Simulation summary

- C₁₁H₉ClN₄OS₂ (P-1): r²SCAN+rVV10 shifted to the HSE06 gap RI (long-wavelength limit) 1.87, high-frequency dielectric constant 3.50, optical constant n at 589 nm 1.95, double refraction at long wavelengths 0.513, Δn(589 nm) 0.618, reciprocal dispersive power 14